Simulation summary

crystal; symmetry; method; remark; formation enthalpy [eV atom⁻¹]; measured
ordered SnS0.25Se0.75; Pmmm; vdW-DF3-opt2; doubtful: it includes the strain energy of another functional's geometry; -0.49; -
NbAl5; R-3c; GGA-PBEsol; -; -0.24; -
PtSnO4; I4_1md; vdW-DF2; doubtful: it includes the strain energy of another functional's geometry; -1.10; -
Zn2Ni3Cr; P4/mmm; PET-OMat-S (machine-learned potential); -; -0.13; -
Pb2Sb2O4BrCl; Amm2; GGA-PBEsol; -; -1.32; -
SnSrAuAgCl6; R3; r2SCAN+D3(BJ); -; -1.32; -
ZnNaAs; P6_3mc; PET-OMat-S (machine-learned potential); -; -0.37; -
Al2InP2Sb; Imm2; r²SCAN; -; -0.45; -
Ga2ZnMgSr; I-4m2; r²SCAN; -; -0.39; -
Cu3TaTi4; P4/mmm; r2SCAN+rVV10; -; -0.02; -
SrCaPtCu; F-43m; BLYP; -; -0.67; -
ReRbCl6; R-3; PET-OMat-S (machine-learned potential); -; -1.19; -
Ta2W4Ru; R-3m; LDA; doubtful: it includes the strain energy of another functional's geometry; -0.08; -
AlCdCuTe3; Cm; r²SCAN; -; -0.46; -
Cu3Al; Pmm2; RPA@r2SCAN; -; -0.14; Cu3Al (phase not stated): formation enthalpy = -16.8 kcal/mol (298 K)
BiYNa2O4; P2/m; vdW-DF2; -; -2.38; -